Simulation summary

r2SCAN+rVV10 gives Ga2AlS4 in P-3m1 a calculated density of 3.43 g/cm^3.